Calculated properties

According to PBEsol on HSE06 geometries, the carbon self-interstitial neighboring a substitutional boron impurity in diamond (carbon) (charge 0, spin 1/2, about Cs symmetry, nucleus: C with 3 C at 1.53 to 1.55 Å and 1 B at 1.57 Å, 2.29 Å from the atom with the most spin, mean of 2 alike) has an isotropic ¹³C hyperfine coupling a of 30.5 MHz, an axial ¹³C hyperfine coupling b (A∥ = a + 2b) of 3.69 MHz and a net spin on the atom (in its Voronoi cell) of 0.033 electrons.

At the r2SCAN+rVV10 level, a C atom (bonded to 3 H and Si; one of 2 alike) of intact adsorbed SiMe3(NMe2) on AlN(0001) with 3/4 ML of F (1 ML = one per top-layer Al atom) (coverage 1.00 per nm²) (remark: the slab has an unscreened polarization field; a bond of the surface opens) shows a shortest bond length C-H of 1.09 Å, a longest bond length C-H of 1.10 Å, a bond length C-Si of 1.86 Å and a height above the adsorbate-free surface's top heavy atom of 2.7 Å.

According to PBEsol ΔSCF on r2SCAN+rVV10 geometries, a C atom (bonded to H, 2 C and Pt) of intact adsorbed Pt(MeCp)Me3 on amorphous InGaZnO4 with a surface OH density of 6.9 nm⁻² (coverage 0.86 per nm²) (remark: not checked against measurements; one small patch, and a learned potential made the glass; the surface is metastable, as it has a lower form; partly dissociated, with a bond stretched by over 18%; a bond of the surface opens) has a core-level C 1s binding-energy shift (relative to C bonded to H, 2 C and Pt in gaseous Pt(MeCp)Me3, 1.42, 1.43 and 2.33 Å from its heavy neighbours) of -1.42 eV.

At the r2SCAN molecular dynamics level, a recoil event initiated on the nitrogen sublattice of boron nitride (BN) (space group F-43m, cubic) (bonded to 4 B, 184-atom cell at 0 K, kicked along [0.75 0.4 1], 54° from pointing at a bonded neighbour, on a line that passes 0.9 Å from the N atom 2.4 Å ahead, one trajectory after a recoil of 32.6 eV) shows a time of the highest potential energy of 31.6 fs, a distance of the struck atom from its site (at the highest potential energy) of 2.77 Å, a closest B-B approach in the cell of 2.10 Å, a closest B-N approach in the cell of 1.17 Å and a closest N-N approach in the cell of 1.23 Å.

According to r²SCAN, an O atom (bonded to 2 Ga and 2 Zn; 2.71 Å from the defect) at an O vacancy holding one H (charge -1; as H on metal; the missing O was bonded to 2 Ga and 1 Zn; nearest metals Zn at 1.7 Å, Ga at 1.7 Å, Ga at 2.1 Å, Zn at 3.4 Å and Ga at 3.5 Å) in amorphous ternary oxide containing gallium and zinc in a mole ratio of 1 to 1 (remark: such values missed their lab check; a learned potential made the glass; metals trap two of the electrons) has a quadrupole coupling C_Q of ¹⁷O of -2.48 MHz and a field-gradient asymmetry η of 0.54.

At the r2SCAN ΔSCF on r2SCAN+rVV10 geometries level, a C atom (bonded to O and 2 C) of intact adsorbed hexafluoroacetylacetone (enol) on hydroxylated (0001) slab of wurtzite ZnO (bridging OH: 5.6 nm⁻²) (coverage 0.92 per nm²) (remark: its lab check passed, but had no case like this; the slab has an unscreened polarization field; the slab's own field lowers the top's lines by roughly 0.2 eV against the substrate's; a bond of the surface opens) shows a core-level C 1s binding energy (from the vacuum level of the adsorbate-free surface, calibrated to one measured line) of 289.75 eV.

According to LDA, the polar Pca2₁ phase of HfO2 with 6.25 cat.% Gd and compensating vacancies on 1.56% of O sites ((001) film at -1% biaxial strain, one quasi-random Hf30Gd2O63 cell, uniform polarization reversal with oxygen crossing the cation planes, through Pbcm) (remark: the same calculation in r2SCAN+rVV10 missed its lab check; real films switch at far lower fields) has an intrinsic coercive field from the path's steepest slope (forward) of 20.2 MV/cm and an intrinsic coercive field from the path's steepest slope (backward) of 19.9 MV/cm.

At the detailed balance with unit sticking on optB88-vdW//rev-vdW-DF2 level, CHCF/Ir(100) (remark: the same calculation in rev-vdW-DF2 missed its lab check on binding energies) shows a log10 of the desorption rate constant in s⁻¹ (200 °C) of -27.7, a log10 of the desorption rate constant in s⁻¹ (300 °C) of -19.8 and a log10 of the desorption rate constant in s⁻¹ (400 °C) of -14.3.

At the LDA + Kubo-Greenwood on PBEsol geometries level, random substitution of silicon by cobalt in dicobalt silicide (Co2Si) (space group Pnma, orthorhombic) (6.2 per 100 lattice sites, or 19% of the Si sites, begun with parallel moments, atoms at rest, averaged over directions, two spin channels in parallel) (remark: may be somewhat high, as the method gives the perfect crystal a resistivity too; spin mixing could raise it; unreliable and perhaps mostly an artifact, as the method gives even the perfect crystal a sizable resistivity; the host has few or slow carriers, so it may be off severalfold; functionals differ widely on it; any ferromagnetism of this host is weak, and may not be real) shows a residual resistivity of 111 μΩ cm and a residual resistivity per defect concentration of 18 μΩ cm per % of sites.

At the HSE level, substitutional yttrium on the hafnium site neighboring a silicon-on-hafnium antisite in zircon-type hafnium(IV) silicate (charge -2, spin 1/2, about C1 symmetry, nucleus: O with 1 Si at 1.59 Å and 1 Hf at 2.08 Å, 2.72 Å from the atom with the most spin) shows an isotropic ¹⁷O hyperfine coupling a of -63.6 MHz, an axial ¹⁷O hyperfine coupling b (A∥ = a + 2b) of -5.27 MHz, a quadrupole coupling eQVzz/h of ¹⁷O of -2.65 MHz, a field-gradient asymmetry η of 0.31, a net spin on the atom (in its Voronoi cell) of 0.053 electrons and a net s spin on the atom (in its PAW sphere) of 0.007 electrons.

According to TASK, near-interfacial O_i defect in an a-Al2O3/a-InGa3Zn2O8 stack (4.4 Å into the amorphous InGa3Zn2O8 from interface 1, bonded to 1 In + 2 O at charge +2, bonded to 1 Ga + 1 In + 1 Zn at charge -2) (remark: one site in one model; the glass itself may hold the carrier; the defect moves or rebonds away from this site; its depth differs with its charge; the same calculation in HSE06 missed its lab check) has a transition level above valence band of amorphous InGa3Zn2O8 (0/-2) of 0.57 eV.

According to ωB97M-V//r2SCAN+rVV10, the ligand transfer F* + Sn(acac)2 → acac* + SnF(acac), which hands acac to a top Al atom (originally bonded to 2 O and 2 F) on fluorinated α-Al2O3(0001), with 10.2 F per nm² (1.37 nm² cell) (remark: not checked against measurements; the starting site has a lower form) has an adsorption energy before reaction (negative if bound) of -0.54 eV, a reaction energy (from the separated reactants to the separated products) of -1.43 eV, a reaction energy (from the separated reactants to the adsorbed products, before desorption) of -2.50 eV and a desorption energy of the gaseous product of 1.07 eV.

At the r2SCAN+rVV10 with HSE06 band edges level, a platinum interstitial in γ-indium(II) selenide (in the growth that favours it most, with chemical potentials relative to the elements of -0.62 eV for Pt) (remark: a lower state may be missing; not checked against measurements) shows a formation energy with Fermi level at valence band top (charge +1) of 1.10 eV, a formation energy with Fermi level at valence band top (charge 0) of 1.10 eV, a formation energy with Fermi level at valence band top (charge -1) of 2.49 eV and a formation energy with Fermi level in mid gap of 1.10 eV.

According to DD-RSH-CAM, substitutional boron on the gallium site in ordered Ga0.25Al0.75P (space group P-43m, cubic) (an ordered alloy) has a distance from the B atom to its nearest neighbour, P (charge 0) of 2.07 Å and a displacement of the B atom from the lattice site (charge 0) of 0.01 Å.

At the GGA-PBEsol level, Co substituting for Mo at the coincidence interface of tetragonal MoSi2(110) with Si-terminated 3C-SiC(111) (one solute atom per 0.71 nm², matched at 4:9 surface cells, rotated by 0.1°, SiC strained by -2% and -2.3%) (remark: the same calculation in r2SCAN missed its lab check; an idealized interface, with no sites tried inside the SiC) shows a Rice-Wang change in the work of separation per solute atom (negative if embrittling) (solute on the MoSi2 fracture surface) of -0.41 eV.

According to ωB97X-D3(BJ), TS(TaBr5 + Si2Cl6 → Ta(SiCl3)Br4 + SiBrCl3, gas-phase silylation) (singlet path) has a magnitude of the imaginary frequency of 151 cm-1, a Ta-Cl distance (additional bond between the two reactants) of 2.57 Å, a Ta-Cl Mayer bond order (additional bond between the two reactants) of 0.52 and a total Hirshfeld charge on the first reactant's atoms of 0.18 e.